Calculated properties

A Si dangling bond (backed by three Si, a model of the Pb1 centre) near the interface of Si4O5N2 on Si(001) (1.0 Å into the Si from interface 2, total charge 0, reaction: Si• + H2 → Si-H + H) was studied in RPBE (remark: one path at one site in one model; the released atom ends up bonded, not free; the same calculation in HSE06 missed its lab check), where its activation energy of the forward reaction equals 0.86 eV, its reverse reaction barrier equals 0.45 eV and its energy of reaction (final minus initial state) equals 0.40 eV.
The reaction H* + H* → H2(g) (recombinative desorption) at the two atoms of one dimer (Si-H and Si-H) on H-covered Si(001)-2×1, with one Ge atom just under the site (2.36 nm² cell) was studied in RPBE//r2SCAN+rVV10 (remark: r2SCAN+rVV10 missed its lab check on barriers), where its forward activation energy equals 2.53 eV and its ΔE‡_rev (adsorbed products) equals 0.69 eV.
Within optB86b-vdW, a parallel bilayer of SnS2 on GaS sliding from AbbA BcA to AbbA CaB stacking (sites lettered from the bottom, anions in capitals, strained to a common lattice) (remark: not checked against measurements; sensitive to the choice of valence shells) is found to have an interlayer binding energy (in AbbA BcA stacking) of 19.39 meV/Å², a sliding barrier (out of AbbA BcA stacking) of 15.77 meV per unit cell, a sliding barrier per area (out of AbbA BcA stacking) of 1.384 meV/Å², a sliding barrier (out of AbbA CaB stacking) of 12.73 meV per unit cell and a peak interlayer shear stress (out of AbbA BcA stacking) of 313 MPa.
Within rev-vdW-DF2//r2SCAN+rVV10, the etch step (*Si)2SiBr2 + HBr(g) → (*Si)SiBr3 + *SiH (HBr breaking the Si-Si back bond; once the site has reacted with 1 HBr) on Si(100)-(2×1) slab fully Br-capped at the dimers, one Br per dimer atom (A = 1.18 nm² per surface cell) (remark: r2SCAN+rVV10 missed its lab check on barriers; a lower path may exist; includes the strain of a crowded layer) is found to have an activation energy E_a, referenced to the adsorbed state of 1.76 eV, a transition-state energy vs. reactants at infinite separation of 1.54 eV, an activation energy of the reverse reaction of 1.67 eV and an overall energy barrier (largest energy rise from any state to any later state) of 1.76 eV.
Within r2SCAN+rVV10, wz-Al₀.₇₅Sc₀.₂₅N with O impurities on 6.25% of anion lattice sites, compensated by vacancies on 2.08% of cation lattice sites ((0001) epitaxial film, -2% biaxial strain, alloy modeled by one Al₃₅Sc₁₂N₄₅O₃ SQS) is found to have a volume per cation of 21.97 Å3, a unit-cell c/a ratio of 1.613, a u_avg (wurtzite internal parameter) of 0.3850 and a mean in-plane stress (tensile positive) of -7.4 GPa.
An ordered monolayer of the alcohol C4H10O (R-OH → RO* + ½ H2, R = butyl) on bare Co(0001) (3.81 molecules per nm², 1 per cell) was studied in r2SCAN+rVV10 on rev-vdW-DF2 geometries (remark: not checked against measurements; uncertain by about 0.2 μB), where its Δμ_spin of the ferromagnetic slab (coated − uncoated) equals 0.4 μB per molecule.
splitting of chemisorbed TiHCl₃ into adsorbed TiCl₃ and a hydrogen adatom on Al-terminated Al₃Ti(110) was studied in r2SCAN+rVV10//rev-vdW-DF2 (remark: the same calculation in rev-vdW-DF2 missed its lab check; may include the slab's own magnetism), where its reaction barrier measured from the adsorbed reactant equals 0.73 eV.
a supported W_2 cluster on θ-TaN(0001) terminated by a complete NH layer at the next N positions (lowest total energy among the structures sampled, no cluster-surface reaction) was studied in r2SCAN+rVV10 (remark: this method missed its lab check; rests on an intact structure that is metastable against reacting with the surface; the program warned about an electronic state; the slab's magnetism may be an artefact; an idealized termination), where its energy released per atom when isolated adatoms aggregate into the cluster (positive if exothermic) equals 0.20 eV, its dissociation energy for loss of one atom as an isolated adatom equals 0.40 eV, its formation energy per metal atom (reference: bulk metal) equals 3.79 eV and its mean adsorption energy per atom relative to free atoms (positive = exothermic) equals 4.56 eV.
Within r²SCAN, Naᵢ migration in α-quartz SiO₂ (space group P3₂21, #154) (path: the lowest for long-range travel along one line, charge +1) (remark: not checked against measurements) is found to have a diffusion energy barrier of 0.07 eV, an activation volume for migration (positive when the barrier increases with pressure) of 1.0 Å3, a biaxial strain sensitivity of the activation energy for migration, (001) plane, tension positive of -4 meV/%, a smallest signed change in migration barrier per unit tensile strain over all orientations, uniaxial stress along [100] of -33 meV/% and a largest (most positive) strain coefficient of the migration energy among orientations, under uniaxial tension along [100] of 14 meV/%.
RuF₄ on Al-terminated RuAl(100) with 7.4 C atoms per nm² preadsorbed (lateral cell area: 1.07 nm²) was studied in rev-vdW-DF2 (remark: the surface itself rearranges; the layer rearranges into a lower form than its reference; the layer has a lower arrangement that the search missed; the search may have missed a lower arrangement of the layer), where its shortest adsorbate-to-substrate Ru–Al bond distance equals 2.77 angstrom, its shortest adsorbate-to-substrate F–Al bond distance equals 1.78 angstrom and its largest Ru-F bond length inside the adsorbate equals 2.15 angstrom.
An O atom (bonded to 3 In and 1 Zn; 2.77 Å from the defect) at an O vacancy (charge +2; the missing O was bonded to 3 In and 1 Ga; nearest metals In at 2.1 Å, In at 2.5 Å, In at 2.5 Å, Ga at 2.8 Å and Ga at 3.7 Å) in a-In–Ga–Zn–O with cation ratio In:Ga:Zn = 3:2:1 was studied in r²SCAN (remark: not checked against measurements; a learned potential made the glass; without the cell's charged background, about 0.2 eV higher per unit of positive charge; with the core hole its sign may differ), where its O 1s BE shift (initial state only) vs. mean O BE of the defect-free film equals -0.03 eV and its defect-induced initial-state shift in the O 1s binding energy of the same atom equals 0.01 eV.
Within one-shot HSE06 on r2SCAN+rVV10 orbitals and geometries, an isolated slab with 4 metal-atom layers built from bulk P21/c ZrO₂ in the (111) orientation (clean surface) (remark: not checked against measurements; the k-mesh can miss a band edge) is found to have an ionization energy averaged over both surfaces of 7.85 eV, an electron affinity averaged over both surfaces of 2.39 eV and a calculated electronic band gap (counting any surface states) of 5.46 eV.